At the r2SCAN level, Sc17RuTaMo2O36 [P1] (remark: the magnetic order is undecided) shows a largest local moment of 1.16 Bohr magnetons and a saturation magnetic polarisation J_s of 0.04 T.
At the the study of adsorption in HSE06 (starting from r²SCAN's structures) level, the (001) surface of Mo4GaB4 [P-4m2] shows an adsorption energy E_ads of O at the HSE06 level of 0.19 eV.
According to r²SCAN+rVV10, Cs2GeSe3 [C2/m] has a formation energy per atom of -1.07 eV/atom.
According to r2SCAN, Sc2Os3Al(0001) surface [P63/mmc] has a work function φ of 3.54 eV.
At the r²SCAN+rVV10 level, Cu5Ga3Te6I2 [I-43m] shows a mean atomic volume of 26.9 Å³/atom.
At the r²SCAN+rVV10 level, Cs2Au [P-3m1] shows an energy per unit area required to peel a layer from the bulk of 14.6 meV Å⁻² and an exfoliation energy without dispersion correction of 11.0 meV Å⁻².
According to r²SCAN+U, ZnNiSnO4 [Imma] has a shear elastic modulus of 70 GPa and a Young's modulus of 185 GPa.
At the r2SCAN level, LiLaLuBiO6 [P21] shows a shear elastic modulus of 45 GPa and a Young's modulus of 112 GPa.
According to B3LYP, HgCd11Zn11BeO24 [P1] has a net magnetic moment μ of 0.00 μ_B/atom.
According to a learned potential, on a structure that the potential relaxed and DFT didn't, TlCu2NbO5 [P4mm] has a mean atomic volume of the structure optimised with a machine-learned potential and not with DFT of 14.70 Å³/atom, an energy of formation ΔE_f from a machine-learned interatomic potential at the geometry optimized with that potential rather than DFT of -1.427 eV/atom and an energy relative to competing phases from a machine-learning potential, on a geometry optimized with the potential but not with DFT of 176 meV/atom.
According to r²SCAN+U+rVV10, NaNi2CoO6(001) surface [C2/m] (nonmagnetic calculation) has a VBM depth below vacuum of 4.50 eV.
At the r2SCAN level, SrGe4O9(02-21) surface [P321] shows an E_surf of 1.12 J/m².
According to PBEsol, Y2Mg11Si [P4/nmm] has a mean atomic volume of 22.9 Å³/atom.
According to r²SCAN+rVV10, Ru2Si2O9 [Cm] has an interlayer sliding barrier of 5.05 meV Å⁻².
At the r2SCAN level, RbNb3Mo2O14(0001) surface [P-3m1] (remark: may be polar) shows an E_surf of 0.49 J/m².
According to r²SCAN+rVV10, K2CuAlP2 [P-4m2] has a formation energy per atom of -0.55 eV/atom.
According to r2SCAN, Ni5Pt6 [P1] has a net magnetic moment μ of 0.60 μ_B/atom.
According to r2SCAN, Rb2Cu5Te5(010) surface [Cmcm] (slab: large) has a meta-GGA (r2SCAN) adsorption energy for *H of 0.63 eV.
According to r2SCAN, Sr2HfZrO6 [P21/c] has a calculated min. direct gap of 4.54 eV.
According to r2SCAN, HgIn15O24 [P1] has a formation energy per atom of -1.73 eV/atom.
At the r2SCAN level, Co3NiSi4 [P21] shows a net magnetic moment μ of 0.00 μ_B/atom.
At the r2SCAN level, Pr2IrAg [P21/m] shows a mean atomic volume of 26.0 Å³/atom.
According to HSE06, Sc3AsS3 [Pm-3m] has a calculated bandgap energy of 0.46 eV.
At the r2SCAN level, K3LaIr6O19 [R3] shows a largest local moment of 0.45 Bohr magnetons, a saturation magnetic polarisation J_s of 0.00 T, a magnitude of the spin polarization at the Fermi level of 0.00 % and an E(lowest non-FM order) − E(FM) of -6 meV per magnetic atom.
At the r2SCAN level, CaLa2Ga [P4/mmm] shows a shear elastic modulus of 23 GPa and a Young's modulus of 57 GPa.
At the RPBE level, UN(01-12) surface [R-3m] shows an E_ad of H using RPBE of 0.12 eV.
At the r²SCAN+rVV10 level, SrZn2As2 [P-3m1] shows a formation energy per atom of -0.81 eV/atom.
According to r²SCAN+rVV10, Na3Ba2Th3F18(010) surface [Cm] has an E_surf of 0.90 J/m².
At the a calculation of effective masses (r²SCAN on HSE06's structure, without spin-orbit coupling) level, BaLaAlO4 [Pnma] shows a magnitude of the exchange splitting of the conduction band edge of 0.00 eV, a splitting between the lowest and next conduction bands at the conduction band minimum of 0.65 eV, a closest approach in energy of the top valence band to the next lower band around the VBM of 0.00 eV, a m_h* along the lightest direction of 1.21 m_0, an absolute VBM offset between spin channels of 0.00 eV and a vertical energy spacing from the valence band edge to the next band below of 0.00 eV.
According to r2SCAN, Li2Zr3Sn3N [P63/mcm] has a net magnetic moment μ of 0.00 μ_B/atom.
At the RPBE level, Mg2NiHg(110) surface [Fm-3m] shows an E_ad of H using RPBE of -0.37 eV.
According to G₀W₀@r²SCAN, RbKHfO2(O2) [P21/c] has a calculated minimum direct gap minus fundamental gap from G0W0, excluding exciton binding of 0.03 eV.